Computed values

* the gas-phase oxidative addition Rh(acac)(cod) + HI → RhH(acac)(cod)I, acac: acetylacetonate, cod: 1,5-cyclooctadiene: ωB97M-V//ωB97X-D3(BJ) Eckart transmission coefficient for the highest-energy transition state at 100 °C 1, Eckart transmission coefficient for the highest-energy transition state at 200 °C 1, Eckart transmission coefficient for the highest-energy transition state at 300 °C 1, Eckart transmission coefficient for the highest-energy transition state at 400 °C 1
* gaseous InEt2Cl, name: chlorodiethylindium: ωB97M-V//ωB97X-D3(BJ) positive-ion energy change on relaxing from the neutral's geometry -0.78 eV
* non-crystalline SiO2 with 4.1 surface OH groups per square nanometer, (1-ethyl-1,4-cyclohexadiene)(ethylbenzene)ruthenium adsorbed on a full inhibitor layer of (dimethylamino)trimethylsilane (bound by SiMe3(NMe2) + H* → SiC3H9* + C2H7N; 2.8 per nm²), lateral cell area: 1.45 nm²: transition-state theory on ωB97M-V//r2SCAN+rVV10 (remark: not checked against measurements; crowded by its periodic images; one patch of a glass that a learned potential made; the slab has a lower form; with estimated vibrations) common logarithm of k_des in s⁻¹ for the molecularly adsorbed species leaving intact at 150 °C 11.5, common logarithm of k_des in s⁻¹ for the molecularly adsorbed species leaving intact at 250 °C 13.0
* non-crystalline In–Ga–Zn oxide with [In]:[Ga]:[Zn] = 2:3:1, Ga atom (bonded to 5 O; to 4 O without the defect; 3.61 Å from the defect) at interstitial H (charge +1; as a hydroxyl; nearest metals Ga at 2.4 Å, Ga at 2.5 Å, Ga at 2.8 Å, Ga at 2.8 Å and In at 3.2 Å): LAK on r2SCAN geometries (remark: such values missed their lab check; a learned potential made the glass) C_Q(⁷¹Ga) -23.7 MHz
* anatase TiO2 supercell of 12 formula units with 2 Mg and 4 Ta substituting for Ti, lowest-energy config. found, stress = 0, SG P-1: r2SCAN+rVV10 (remark: not checked against measurements) O contribution to the valence band maximum 0.97, fraction of Ti character at the bottom of the conduction band 0.80, fraction of Ta character at the bottom of the conduction band 0.12, fraction of O character at the bottom of the conduction band 0.08
* dissociation of adsorbed CH3NH into adsorbed CH2NH and H on Si/Ti-terminated C54 TiSi2(131) (a < b < c setting): rev-vdW-DF2 (remark: not checked against measurements) reaction energy with each species adsorbed separately 0.16 eV
* non-crystalline In–Ga–Zn oxide with [In]:[Ga]:[Zn] = 3:1:2, O atom (neighbours Zn at 1.97 Å (which has 3 O), Zn at 2.00 Å (4 O), Zn at 2.09 Å (4 O), In at 2.10 Å (5 O); 2.43 Å from the defect) at an O vacancy (charge 0; the missing O was bonded to 2 In and 2 Zn; nearest metals Zn at 1.7 Å, In at 2.0 Å, Zn at 2.3 Å, In at 2.5 Å and In at 3.2 Å), broadening of 1 eV, energy axis shifted so the ZnO peak matches experiment: r2SCAN with a full core hole (remark: such values missed their lab check; a learned potential made the glass; it may ionize in a larger cell) O K-edge XANES onset energy at σ = 0.25 Mb 531.44 eV, O K-edge XAS intensity-weighted average energy (IWAE, 528–548 eV) 538.58 eV, O K-edge NEXAFS peak position (1st of 3) 533.9 eV, energy of the 2nd of 3 maxima in the oxygen K-edge X-ray absorption spectrum 541.7 eV, position of the 3rd of 3 oxygen K-edge X-ray absorption peaks 544.7 eV
* hydroxyl-terminated monoclinic HfO2(-111) with 2.3 terminal and 2.3 bridged OH per nm², band of the O-H stretch of hydrogen-bonded OH bonded to two Hf (the higher in wavenumber of 2 such; one mode per cell) at the reacting site after the step O-H* + MoO2Cl2 → O-MoO2Cl* + HCl, lateral cell size 1.3 nm²: rev-vdW-DF2 (remark: such values missed their lab check in r2SCAN+rVV10; the product may have lower forms) wave number (harmonic) 3524 cm^-1
* bare Ru(0001), ordered monolayer of the alcohol C4H10O (R-OH → RO* + ½ H2, R = butyl), 5.29 molecules per nm², 1 per cell: optB88-vdW on rev-vdW-DF2 geometries (remark: not checked against measurements) ΔE_rxn per molecule (vs uncoated surface + gas, negative if favourable) -1.16 eV
* alpha-Al2O3, C_O center, charge -1, spin 1/2, about C2 symmetry, nucleus: O with 4 Al at 1.85 to 1.96 Å, 2.73 Å from the atom with the most spin, mean of 2 alike: HSE isotropic part of the ¹⁷O hyperfine tensor -30.8 MHz, A_dip(¹⁷O) (A∥ = A_iso + 2A_dip) -5.58 MHz, e²qQ/h for ¹⁷O 2.32 MHz, quadrupole asymmetry parameter 0.45, spin-up minus spin-down electron count in the atom's Voronoi cell 0.040 electrons, local s-channel spin population (PAW-sphere projection) 0.004 electrons
* N-vacancy defect near the interface of pseudomorphically strained Al0.25Ga0.75N on GaN(0001), 1.6 Å into the Al0.25Ga0.75N from interface 2, the N face, (000-1), of GaN against Al0.25Ga0.75N, at a site bonded to 1 Al + 3 Ga, Fermi level at the VBM of GaN, against N2 molecules: r²SCAN (remark: one site in one model; not checked against measurements) ΔHf (q = +3) 2.50 eV, ΔHf (q = +2) 2.40 eV, ΔHf (q = +1) 2.27 eV, ΔHf (q = 0) 4.74 eV, ΔHf (q = -1) 7.46 eV
* reaction Rh(CH3C(O)CHC(CH2)O)(acac)2* → Rh(acac)2* + CH3C(O)CHC(CH2)O* on Si-terminated MnP-type RhSi(011) (axes b < a < c), acac: acetylacetonate: r2SCAN+rVV10//rev-vdW-DF2 (remark: this method puts whole depositions too far uphill) reaction energy with each species adsorbed separately -1.50 eV
* non-crystalline In–Ga–Zn oxide with [In]:[Ga]:[Zn] = 2:2:1, Zn atom (bonded to 5 O; 3.77 Å from the defect) at interstitial H (charge -1; as a hydroxyl; nearest metals In at 2.5 Å, In at 2.7 Å, Ga at 2.8 Å, In at 2.8 Å and In at 2.9 Å): r²SCAN (remark: not checked against measurements; a learned potential made the glass; metals trap two of the electrons, and in HSE06 such forms are almost never as stable as charge +1; without the cell's charged background, about 0.2 eV higher per unit of positive charge; with the core hole its sign may differ) initial-state Zn 1s core-level shift (CLS) from the mean Zn binding energy in the defect-free film -0.17 eV, initial-state Zn 1s core-level binding energy shift relative to the same atom in the defect-free structure 0.20 eV
* (1,3-cyclohexadiene)(methylcyclopentadienyl)iridium adsorbed on bare Cu(111), molecularly adsorbed at 0.67 per nm²: r2SCAN+rVV10 minimum nonbonded H(ads)···Cu(surf) distance 2.37 Å, largest change in iridium-carbon bond length on adsorption 0.015 Å
* polar orthorhombic (Pca21) HfO2 with Gd on 12.5% of the cation sites and compensating vacancies on 3.12% of the O sites, (001) film at -2% biaxial strain, one quasi-random Hf28Gd4O62 cell: r2SCAN+rVV10 mean Bader net atomic charge on gadolinium 2.20 e, mean Bader net atomic charge on hafnium 2.72 e, mean Bader net atomic charge on oxygen -1.37 e
* P-4m2 Si3Ge doped with 1.5×10²¹ cm⁻³ Sb (12.5% of the Ge sites), neutral dopants arranged periodically in an ordered alloy, fixed undoped r2SCAN cell, without spin-orbit interaction: HSE06 on r2SCAN geometries (remark: not checked against measurements; the sampled k-points may miss some valleys) εF − εc for the undoped host with a jellium background at matched electron concentration 0.549 eV